Calculated properties

## Y3AlN (space group Pm-3m, #221)
r²SCAN results
magnetic moment: 0.00 μB/atom